Simulation summary

| formula | symmetry | case | functional | remark | formation energy from the elements [eV atom⁻¹] | experiment |
|---|---|---|---|---|---|---|
| Cu3TaSeS3 | R3m | - | PBEsol | - | -0.59 | - |
| ordered FeTe0.5S1.5 | Pm | - | r²SCAN | doubtful: it includes the strain energy of another functional's geometry | -0.30 | - |
| Ge4STe2Se | - | sheet | PET-MAD-S 1.6 (machine-learned potential) | doubtful: it relaxed to a cell whose proportions differ from the given one's by over 8% | -0.05 | - |
| TiSnS4 | C2/m | - | PBE+D3(BJ) | - | -0.89 | - |
| LaAlGe | I41md | - | PBE | doubtful: it includes the strain energy of another functional's geometry | -0.68 | - |
| La3Co4Sn13 | Pm-3n | - | PBEsol | - | -0.48 | - |
| lanthanum tantalate | P2/c | - | MACE-MPA-0 (machine-learned potential) | - | -3.43 | - |
| YAl2InN4 | Pmmm | - | PET-OMAD-S (machine-learned potential) | - | -0.78 | - |
| MnP-type chromium monophosphide | - | - | PBE | doubtful: it includes the strain energy of another functional's geometry | -0.55 | formation enthalpy -106.7 kJ/mol (298 K) |
| β-Sn-type indium(III) antimonide | - | - | r²SCAN | - | -0.04 | InSb (F-43m): formation enthalpy -31.13 kJ/mol (298 K) |
| Fe2PdCo3Ni3 | P31m | - | PET-OMat-S (machine-learned potential) | - | 0.02 | - |
| marcasite iron ditelluride | Pnnm | - | vdW-DF-cx | doubtful: it includes the strain energy of another functional's geometry | -0.09 | formation enthalpy -17.2 kcal/mol (298 K) |
| NaCuHf2Se5 | Cmcm | - | r²SCAN | doubtful: it includes the strain energy of another functional's geometry | -1.34 | - |
| 2H-WSSe | - | sheet, 1 layer | PET-OMat-S+D3(BJ) (machine-learned potential) | - | -0.65 | - |
| Sn3Se2Te | Immm | - | LDA | doubtful: it includes the strain energy of another functional's geometry | -0.35 | - |
| W4Te3SSe4 | Pm | - | PET-OMAD-S (machine-learned potential) | doubtful: it includes the strain energy of another functional's geometry | -0.41 | - |